Crystal  System  Functional  Remark  Result
the reaction Al(iPr-amd)(CH3)2* → Al(iPr-amd)(CH3)* + CH3* on Al-terminated NiAl(100)  iPr-amd: N,N'-diisopropylacetamidinate  rev-vdW-DF2  -  Al-C distance in the transition state (breaking bond) 3.00 Å; magnitude of the transition state's imaginary frequency (rigid slab) 82 cm-1; net Bader charge on the adsorbate in the transition state -3.00 e; zero-point correction to the forward barrier -0.05 eV
the reaction Al(Me-amd)(CH3)* → Al(Me-amd)* + CH3* on Al-terminated Ni2Al3(10-11)  Me-amd: N,N'-dimethylacetamidinate  rev-vdW-DF2  the saddle has no imaginary mode on a rigid slab  Al-C distance in the transition state (breaking bond) 3.09 Å; net Bader charge on the adsorbate in the transition state -2.60 e; zero-point correction to the forward barrier -0.03 eV